Simulation summary

Q: What does PBE give for the (0001) AgCu₃O₂ surface (space group R3̄m) (6.1 Å film)?
A: The surface energy σ is 0.2 J/m^2.

Q: What does WC give for the (010) Li₄SiGeO₆ surface (space group Cm) (4.7 Å film) (remark: doubtful: it includes the strain energy of another functional's geometry)?
A: The surface energy σ is 0.7 J/m^2.

Task: estimate the LDA result for the (112̄0) w-boron nitride surface (space group P6₃mc) (7.6 Å film) (remark: doubtful: it includes the strain energy of another functional's geometry).
Answer: surface energy σ 2.8 J/m^2

Task: estimate the PET-OMAD-S (machine-learned potential) result for the (110) surface of chalcopyrite AgAlSe2 (space group I-42d) (4.2 Å film).
Answer: surface energy σ 0.3 J/m^2

Task: estimate the r2SCAN+rVV10 result for the (110) Cu₄OSe surface (space group P4̄3m) (9.9 Å film).
Answer: surface energy σ 0.4 J/m^2

Q: What does MACE-MPA-0 (machine-learned potential) give for the (112̄0) PbSnSeTe surface (space group R3m) (4.5 Å film)?
A: The surface energy σ is 0.1 J/m^2.

Q: What does PBEsol give for the (010) surface of PdNiGeSi (space group Pmc21) (11.9 Å film)?
A: The surface energy σ is 1.8 J/m^2.

Task: estimate the PBEsol result for the (10-10) surface of α-Ta2C (space group P-3m1) (13.4 Å film).
Answer: surface energy σ 4.0 J/m^2

Q: What does PET-OMat-S (machine-learned potential) give for the (100) FeMoSi₂ surface (space group P2₁) (14.0 Å film)?
A: The surface energy σ is 2.6 J/m^2.

Q: What does MACE-MPA-0 (machine-learned potential) give for the (100) PtNiSi₂ surface (space group Pmn2₁) (5.2 Å film)?
A: The surface energy σ is 1.6 J/m^2.

Task: estimate the SevenNet-0 (machine-learned potential) result for the (100) HfNF surface (space group Pmn2₁) (5.0 Å film).
Answer: surface energy σ 1.7 J/m^2

Task: estimate the r2SCAN result for the (111) tin surface (space group Fm3̄m) (11.2 Å film).
Answer: surface energy σ 0.3 J/m^2
Measurements on Sn (I41/amd) find a mean surface energy of 0.69 J/m².

Q: What does r2SCAN give for the (110) AgPb surface (space group Pm3̄m) (10.4 Å film) (remark: doubtful: it includes the strain energy of another functional's geometry)?
A: The surface energy σ is 0.5 J/m^2.

Q: What does PBEsol give for the (001) surface of CrGeTe2 (space group Pnnm) (8.1 Å film)?
A: The surface energy σ is 0.5 J/m^2.

Q: What does LDA give for the (112̄0) Ta₂CN surface (space group P3m1) (4.8 Å film) (remark: doubtful: it includes the strain energy of another functional's geometry)?
A: The surface energy σ is 1.9 J/m^2.

Task: estimate the PBE+D3 result for the (110) zincblende zinc(II) selenide surface (8.0 Å film).
Answer: surface energy σ 0.6 J/m^2
When it is measured, the surface energy is 0.6 J/m² ((110) face, fracture energy, fracture experiments).

Task: estimate the PBE result for the (112̄0) ordered PbS₀.₅Se₀.₅ surface (space group R3̄m) (4.2 Å film) (remark: doubtful: it includes the strain energy of another functional's geometry).
Answer: surface energy σ 0.2 J/m^2

Q: What does PET-OMAD-S (machine-learned potential) give for the (010) surface of SnGeS2 (space group Cm) (5.9 Å film)?
A: The surface energy σ is 0.5 J/m^2.

Task: estimate the PBEsol result for the (001) surface of rock-salt SrO (space group Fm-3m) (13.0 Å film) (remark: doubtful: it includes the strain energy of another functional's geometry).
Answer: surface energy σ 0.6 J/m^2

Q: What does PBE give for the (100) TiTaGe₂Si₂ surface (space group C2) (6.4 Å film) (remark: doubtful: it includes the strain energy of another functional's geometry)?
A: The surface energy σ is 1.7 J/m^2.

Task: estimate the RPBE result for the (101̄0) ordered SrS₀.₂₅Se₀.₇₅ surface (space group R3̄m) (6.3 Å film) (remark: doubtful: it includes the strain energy of another functional's geometry).
Answer: surface energy σ 0.9 J/m^2

Q: What does WC give for the (100) ZrGa₃ surface (space group I4/mmm) (7.8 Å film) (remark: doubtful: it includes the strain energy of another functional's geometry)?
A: The surface energy σ is 1.7 J/m^2.

Task: estimate the PBE result for the (100) monoclinic yttria surface (space group C2/m) (4.5 Å film) (remark: doubtful: it includes the strain energy of another functional's geometry).
Answer: surface energy σ 1.2 J/m^2
When Y2O3 (monoclinic, C2/m) is measured, the mean surface energy is 2.78 J/m² (surface enthalpy).

Q: What does PBEsol give for the (112̄0) CuPt-ordered GaAs₀.₅Sb₀.₅ surface (space group R3m) (4.2 Å film)?
A: The surface energy σ is 0.5 J/m^2.

Q: What does PBE+D3(BJ) give for the (112̄0) ordered Na₀.₅Li₀.₅Cl surface (space group R3̄m) (5.6 Å film) (remark: doubtful: it includes the strain energy of another functional's geometry)?
A: The surface energy σ is 0.5 J/m^2.

Q: What does PET-OMat-S (machine-learned potential) give for the (0001) surface of Li3Ga2 (space group R-3m) (4.6 Å film)?
A: The surface energy σ is 0.6 J/m^2.

Q: What does LDA give for the (010) surface of AgAlSSe (space group Cc) (4.1 Å film) (remark: doubtful: it includes the strain energy of another functional's geometry)?
A: The surface energy σ is 0.5 J/m^2.

Q: What does PBEsol give for the (100) CeCu₂SiGe surface (space group I4mm) (4.1 Å film) (remark: doubtful: it includes the strain energy of another functional's geometry)?
A: The surface energy σ is 1.6 J/m^2.

Q: What does PBEsol give for the (112̄0) SrPbTe₂ surface (space group R3̄m) (7.1 Å film) (remark: doubtful: it includes the strain energy of another functional's geometry)?
A: The surface energy σ is 0.6 J/m^2.

Q: What does PBE give for the (110) cubic indium(III) nitride surface (5.3 Å film)?
A: The surface energy σ is 1.3 J/m^2.

Q: What does PET-OMat-S+D3(BJ) (machine-learned potential) give for the (110) facet of stishovite (silicon dioxide) (space group P4₂/mnm) (11.9 Å film)?
A: The surface energy σ is 1.5 J/m^2.
In the lab, SiO2 (phase not stated) shows a mean surface energy of 0.287 J/m².

Task: estimate the MS2 result for the (101̄0) NaLi₂H₃ surface (space group P3̄m1) (13.1 Å film) (remark: doubtful: it includes the strain energy of another functional's geometry).
Answer: surface energy σ 0.7 J/m^2